Relaxed structures from a DFT study of the etch step *ZrF2 + *O + HF(g) + HF(g) → *ZrF2-F + *O-H + HF(g) (HF splitting its H-F bond over ZrF2 and O, with a second HF as the proton's relay) on fluorinated monoclinic ZrO2(001), with 7.5 bridging F per nm²

They can include metastable forms, forms that only their symmetry keeps from distorting, and reference structures, such as a clean host or a free molecule. Many lattices were held, and may come from another functional. Learned potentials proposed many of the starting structures, and made any amorphous part.

A slab (18 F, 2 H, 56 O and 32 Zr atoms), relaxed in r2SCAN+rVV10 with the first 28 atoms held:
108
Lattice="10.2553 0 0 0 10.4642 0 0 0 27.5" pbc="T T F"
F 4.083 1.177 6
F 9.21 1.177 6
F 4.082 6.41 6.001
F 9.21 6.41 6
O 4.286 3.775 6.25
O 9.414 3.775 6.249
O 4.287 9.007 6.25
O 9.413 9.007 6.25
F 1.43 0.992 6.605
F 6.557 0.99 6.606
F 1.429 6.222 6.605
F 6.558 6.223 6.606
Zr 3.063 4.962 7.159
Zr 8.192 4.962 7.159
Zr 3.063 10.194 7.159
Zr 8.191 10.194 7.16
Zr 0.015 2.413 7.381
Zr 5.142 2.413 7.381
Zr 0.015 7.645 7.381
Zr 5.143 7.645 7.382
O 1.687 3.578 7.772
O 6.816 3.578 7.772
O 1.687 8.81 7.772
O 6.815 8.811 7.773
O 3.662 1.249 8.48
O 8.789 1.249 8.48
O 3.662 6.481 8.479
O 8.79 6.48 8.48
O 4.071 3.916 8.791
O 9.199 3.918 8.792
O 4.066 9.151 8.802
O 9.204 9.151 8.795
O 0.895 1.594 9.28
O 6.014 1.598 9.281
O 0.888 6.832 9.276
O 6.021 6.829 9.274
Zr 2.497 2.798 9.704
Zr 7.622 2.792 9.696
Zr 2.485 8.036 9.709
Zr 7.625 8.029 9.7
Zr 4.762 0.225 10.141
Zr 9.909 0.22 10.143
Zr 4.768 5.456 10.128
Zr 9.884 5.459 10.131
O 1.28 4.238 10.487
O 6.407 4.232 10.49
O 1.294 9.473 10.52
O 6.414 9.477 10.48
O 3.183 1.325 11.121
O 8.325 1.324 11.089
O 3.188 6.56 11.086
O 8.318 6.558 11.087
O 3.647 3.868 11.373
O 8.765 3.876 11.38
O 3.651 9.113 11.408
O 8.784 9.104 11.382
O 5.55 0.95 11.991
O 0.433 0.962 12.004
O 0.436 6.204 11.972
O 5.544 6.183 11.981
Zr 2.098 5.001 12.311
Zr 7.192 4.968 12.341
Zr 7.208 10.194 12.337
Zr 2.106 10.222 12.397
Zr 4.333 2.391 12.792
Zr 9.435 2.396 12.757
Zr 4.343 7.648 12.783
Zr 9.486 7.643 12.773
O 5.999 8.775 13.146
O 0.803 3.623 13.169
O 5.941 3.588 13.188
O 0.863 8.817 13.194
O 7.859 1.274 13.686
O 2.757 6.531 13.691
O 7.902 6.507 13.682
O 2.727 1.315 13.794
O 3.172 3.982 13.945
O 8.299 3.943 13.983
O 3.236 9.209 14.038
O 8.337 9.183 13.972
O 5.107 1.645 14.697
O 10.213 1.684 14.679
O 5.15 6.835 14.697
O 0.005 6.886 14.716
Zr 1.631 2.844 14.972
Zr 6.809 2.769 15.1
Zr 1.713 8.016 15.089
Zr 6.853 7.976 15.057
Zr 8.887 0.244 15.32
Zr 3.772 5.474 15.319
Zr 8.892 5.475 15.318
Zr 3.84 0.255 15.513
F 5.443 9.366 15.724
F 0.308 4.261 15.834
F 0.302 9.485 15.817
F 5.411 4.213 15.856
O 7.669 1.422 16.241
O 2.536 6.622 16.242
O 7.672 6.638 16.247
O 2.231 1.363 16.31
F 2.769 3.911 16.405
F 7.894 9.233 16.445
F 7.898 4.007 16.464
F 2.73 9.213 16.513
F 4.585 0.737 17.302
H 2.303 1.539 17.281
H 3.715 1.297 18.429
F 2.915 1.663 18.812

A slab (18 F, 2 H, 56 O and 32 Zr atoms), relaxed in r2SCAN+rVV10 with the first 28 atoms held:
108
Lattice="10.2553 0 0 0 10.4642 0 0 0 27.5" pbc="T T F"
F 4.083 1.177 6
F 9.21 1.177 6
F 4.082 6.41 6.001
F 9.21 6.41 6
O 4.286 3.775 6.25
O 9.414 3.775 6.249
O 4.287 9.007 6.25
O 9.413 9.007 6.25
F 1.43 0.992 6.605
F 6.557 0.99 6.606
F 1.429 6.222 6.605
F 6.558 6.223 6.606
Zr 3.063 4.962 7.159
Zr 8.192 4.962 7.159
Zr 3.063 10.194 7.159
Zr 8.191 10.194 7.16
Zr 0.015 2.413 7.381
Zr 5.142 2.413 7.381
Zr 0.015 7.645 7.381
Zr 5.143 7.645 7.382
O 1.687 3.578 7.772
O 6.816 3.578 7.772
O 1.687 8.81 7.772
O 6.815 8.811 7.773
O 3.662 1.249 8.48
O 8.789 1.249 8.48
O 3.662 6.481 8.479
O 8.79 6.48 8.48
O 4.069 3.917 8.8
O 9.198 3.918 8.795
O 9.2 9.149 8.797
O 4.068 9.151 8.8
O 0.892 1.597 9.28
O 6.018 1.595 9.276
O 0.889 6.831 9.277
O 6.02 6.825 9.276
Zr 2.493 2.798 9.708
Zr 7.621 2.795 9.7
Zr 2.489 8.032 9.707
Zr 7.623 8.027 9.702
Zr 4.763 0.228 10.135
Zr 9.902 0.221 10.139
Zr 4.762 5.459 10.136
Zr 9.891 5.458 10.133
O 1.284 4.242 10.493
O 6.401 4.227 10.502
O 1.289 9.47 10.508
O 6.411 9.471 10.491
O 3.191 1.327 11.097
O 8.322 1.326 11.088
O 3.191 6.563 11.089
O 8.32 6.558 11.088
O 3.643 3.876 11.406
O 8.767 3.876 11.385
O 3.651 9.114 11.402
O 8.78 9.105 11.388
O 0.427 0.955 11.996
O 5.557 0.965 11.989
O 0.431 6.197 11.984
O 5.554 6.197 11.981
Zr 2.078 4.979 12.348
Zr 7.198 4.973 12.346
Zr 7.206 10.201 12.341
Zr 2.095 10.218 12.373
Zr 4.34 2.398 12.791
Zr 9.451 2.401 12.762
Zr 4.342 7.649 12.773
Zr 9.479 7.642 12.774
O 0.819 3.591 13.164
O 5.941 3.61 13.211
O 0.852 8.818 13.194
O 5.981 8.8 13.169
O 2.755 1.299 13.715
O 7.867 1.28 13.694
O 2.765 6.53 13.691
O 7.899 6.512 13.688
O 8.314 3.947 13.989
O 3.164 3.969 14.024
O 3.211 9.209 14.028
O 8.327 9.185 13.984
O 5.116 1.655 14.718
O 10.231 1.658 14.696
O 5.151 6.849 14.7
O 0.009 6.885 14.721
Zr 1.653 2.773 15.055
Zr 6.815 2.777 15.099
Zr 1.705 8.023 15.089
Zr 6.837 8.004 15.076
Zr 8.883 0.246 15.329
Zr 3.786 5.497 15.322
Zr 8.898 5.481 15.324
Zr 3.774 0.273 15.443
F 0.33 4.257 15.846
F 5.422 9.389 15.782
F 0.295 9.48 15.83
F 5.403 4.212 15.889
O 2.545 6.643 16.246
O 7.673 6.653 16.245
O 2.425 1.443 16.253
O 7.671 1.433 16.251
F 7.898 4.018 16.47
F 2.73 9.237 16.506
F 7.889 9.246 16.466
F 2.808 3.99 16.566
F 4.713 0.765 17.434
H 3.391 3.243 17.688
H 4.331 1.564 17.878
F 3.871 2.785 18.399
